* Ir1 Sc1 Si3 (I4mm, #107), at the lattice parameters of LaIrSi3: LDA electronic density of states near the Fermi level (within about 0.2 eV) 0.317 states/eV per atom
* Mo1 Nb1 O5 (Amm2, #38), at a pressure of 6 GPa: HSEsol maximum site-projected spin moment 0.366 Bohr magnetons